CaMgSeS (No. 38), -1.2% [010] uniaxial strain by GGA-PBEsol => E_strain 0.664 meV atom⁻¹, tension-positive uniaxial stress -0.763 GPa
CsNaLiSb (R3m) by HSE => theoretical minimum vertical band gap 0.754 eV
Mg₅AsP₇ (No. 8) by GGA-PBEsol => max. Γ phonon freq. (computed cell) 496.2 cm-1
ordered Cd₀.₅Zn₀.₅Te (No. 26), under +1.5% shear between [100] and [001] by PBE0 => theoretical bandgap 2.46 eV
NiSn₂ (No. 225) by GGA-PBEsol => softest optical mode frequency at q = 0 (negative if unstable) 146.2 cm-1
NaBC (No. 187) by PBEsol+D3(BJ) => Debye temperature derived from elastic moduli 1026 K
BaYBS₄ (No. 12) by GGA-PBEsol (remark: doubtful) => harmonic mean of the directional hole effective masses 0.850 mₑ
chalcopyrite MgGeAs₂ by GGA-PBEsol => bulk elastic modulus 57 GPa
SrZnOTe (No. 186) by LDA => harmonic mean of the directional hole effective masses 0.296 mₑ
Ti₆ZnSi (No. 200) by HSEsol => average volume per atom 15.3 Å³/atom
chalcopyrite CuAlS₂, +3% (110) biaxial strain by HISS => softest optical mode frequency at q = 0 (negative if unstable) 76.63 cm-1
NaAgHgSiSeTe3 (P1) by HSE => formation energy per atom -0.39 eV atom⁻¹
TaCu2Ga3 (P4/mmm) by r²SCAN => ρλ along the c-axis 11.27 10⁻¹⁶ Ω m²
CoIn₄ (No. 139) by AM05 => average volume per atom 22.3 Å³/atom
K₄PtP₂S₈ (No. 2) by evGW0@PBEsol => theoretical bandgap 4.00 eV
MgCdSSe (Pmm2), -0.8% biaxial strain in the (010) plane by DD-RSH-CAM => theoretical bandgap 3.10 eV
YLuPSbO₈ (No. 119), keeping the YLuPAsO₈ lattice by HSE => theoretical minimum vertical band gap 5.264 eV
Mn₅Si (No. 65), pressurized to 4 GPa by OFR2 => electronic density of states near the Fermi level (within about 0.2 eV) 1.093 states/eV per atom, near-E_F spin polarization 38.14 %, maximum local spin moment 2.215 μ_B
Sc₃Se₂S (No. 71), uniaxial [001] strain of +2%, laterally clamped by r²SCAN => electronic density of states near the Fermi level (within about 0.2 eV) 0.518 states/eV per atom, E_strain 3.337 meV atom⁻¹, tension-positive uniaxial stress 2.701 GPa
Mn₂FeSn (No. 123) by GGA-PBEsol => electronic density of states near the Fermi level (within about 0.2 eV) 0.770 states/eV per atom, Fermi-surface average of v_F 2.279 10⁵ m/s, near-E_F spin polarization 1.62 %, polycrystalline shear modulus in the Voigt-Reuss-Hill approximation 88.39 GPa, Hill Young's modulus E_H 225.6 GPa, elastic tensor component C11 231.8 GPa
VMg3Se4 (P-43m) by r²SCAN (remark: doubtful: the run may have ended in a false, metastable or unconverged electronic or spin state) => electronic density of states near the Fermi level (within about 0.2 eV) 0.764 states/eV per atom
Rb₂H₂SSe (No. 6) by r²SCAN => harmonic mean of the directional hole effective masses 1.049 mₑ
LiBa4AuC2O10 (I-42m) by r²SCAN+D3(BJ) => CBM effective mass 1.87 mₑ
Y₂AgGa (No. 38) by MACE-MPA-0 (machine-learned potential) => softest optical mode frequency at q = 0 (negative if unstable) 77.66 cm-1